First-principles data

Task: estimate the HSE result for HfPtNiZn in F-43m (+1% biaxial strain in the (111) plane).
Answer: density of states within about 0.2 eV of the Fermi energy 0.452 states/eV per atom, Fermi velocity averaged over the Fermi surface 6.487 10⁵ m/s, strain energy 2.765 meV per atom and direction-averaged in-plane stress σip (positive for tension) 2.740 GPa

Task: estimate the GGA-PBEsol result for Ti2N (dititanium nitride) in Pmmn.
Answer: density of states within about 0.2 eV of the Fermi energy 0.772 states/eV per atom, G_VRH 71.29 GPa, E_VRH 188.8 GPa, direction-averaged Drude plasma frequency 3.655 eV, mean ρ0 × λ over crystal directions 11.07 10⁻¹⁶ Ω m² and ν (Hill average) 0.325

Task: estimate the r²SCAN result for Ti2Pt2Ag2InAl in P-4m2.
Answer: density of states within about 0.2 eV of the Fermi energy 0.448 states/eV per atom

Q: What does HSE give for Ru3Rh2Pt in P3m1?
A: The density of states within about 0.2 eV of the Fermi energy is 0.861 states/eV per atom.